First-principles data

r2SCAN run on monoclinic Ga₈P₃As₅ (Cm), neutral point defect V_P (site 1 of 3), supercell size: 32 atoms, reference: pure elements finished: formation energy E_f = 3.47 eV
WC run on tetragonal La₂Ni₄AgP₃ (P4̄m2), neutral point defect V_La, supercell size: 30 atoms, reference: pure elements (remark: doubtful: it includes the strain energy of another functional's geometry) finished: formation energy E_f = 4.73 eV
r2SCAN+SOC run on orthorhombic Ag₂HgGeS₂Te₂ (Fmm2), neutral point defect V_Hg, supercell size: 32 atoms, reference: pure elements (remark: doubtful: it includes the strain energy of another functional's geometry) finished: formation energy E_f = 0.84 eV
PBEsol run on tetragonal Sn₃GeSi₂ (I4̄m2), neutral point defect V_Ge, supercell size: 30 atoms, reference: pure elements finished: formation energy E_f = 1.68 eV
PBEsol run on rhombohedral RuPdSi₄ (R3̄m), neutral point defect Nᵢ, supercell size: 24 atoms, reference: pure elements finished: formation energy E_f = 0.12 eV
r2SCAN+rVV10 run on orthorhombic MgPtAl (Pnma), neutral point defect V_Mg, supercell size: 24 atoms, reference: pure elements (remark: doubtful: it includes the strain energy of another functional's geometry) finished: formation energy E_f = 2.38 eV
MACE-MPA-0 (machine-learned potential) run on CuAlGe (F-43m), neutral Al interstitial, 24-atom cell, from the pure elements finished: formation energy E_f = 1.86 eV
HSE06 run on orthorhombic La₂TaN₃O (Immm), neutral point defect V_Ta, supercell size: 35 atoms, reference: pure elements (remark: doubtful: it includes the strain energy of another functional's geometry) finished: formation energy E_f = 12.31 eV